Calculated properties

Formula; Theory; Result; experimental value
magnesium chloride (0001) (P-3m1)/zinc telluride (110) (F-43m) interface; r2SCAN+rVV10 with HSE06 band edges; "valence band offset Ev(MgCl2) − Ev(ZnTe) -3.60 eV; conduction band offset Ec(MgCl2) − Ec(ZnTe) 1.37 eV"; -
cadmium fluoride (111) (Fm-3m)/silicon(111) (Fd-3m) interface, fit 3; r2SCAN+rVV10 with HSE06 band edges; "valence band offset Ev(CdF2) − Ev(Si) -4.25 eV; conduction band offset Ec(CdF2) − Ec(Si) -0.136 eV"; the interface of Si with CdF2: conduction band offset 0.6 eV (Si's edge is the higher, film, across a thin CaF2 layer on Si(111), XPS)